Calculated properties

r²SCAN+rVV10 run on (0001)-oriented α-Al2O3 with its surface hydroxylated to 15.3 bridging OH per nm², S atom (bonded to O of the surface; accepting 2 H bonds from O) of adsorbed atomic S, coverage 0.73 per nm² finished: adsorbate–surface S–O bond length = 1.79 Å, shortest d(H···A) of the accepted O–H···A hydrogen bonds = 2.32 Å, z coordinate relative to the highest non-hydrogen atom of the slab without adsorbate = 1.8 Å
r²SCAN+rVV10 run on H-terminated Si0.5Ge0.5(100)-(2×1) (one H per dimer atom), S atom (in ClOS; bonded to O and Cl) of reacted SOCl2 (split into ClOS (on Si) and Cl (on Ge)), coverage 0.82 per nm² (remark: one random arrangement of the alloy; other products may be lower) finished: bond distance R(S–O) = 1.63 Å, bond distance R(S–Cl) = 2.05 Å, z coordinate relative to the highest non-hydrogen atom of the slab without adsorbate = 2.4 Å
r²SCAN+rVV10 run on gaseous sulfuryl chloride (SO2Cl2), S atom (bonded to 2 O and 2 Cl), isolated molecule finished: bond distance R(S–O) = 1.42 Å, bond distance R(S–Cl) = 2.03 Å
r²SCAN+rVV10 run on hydroxylated monoclinic HfO2(-111), with 2.3 terminal OH and 2.3 bridging OH per nm², S atom (in ClOS; bonded to O and Cl, and to O of the surface) of reacted SOCl2 (split into ClOS (on Hf and O) and Cl (on Hf)), coverage 0.76 per nm² (remark: other products may be lower) finished: bond distance R(S–O) = 1.47 Å, bond distance R(S–Cl) = 2.36 Å, adsorbate–surface S–O bond length = 1.50 Å, z coordinate relative to the highest non-hydrogen atom of the slab without adsorbate = 1.1 Å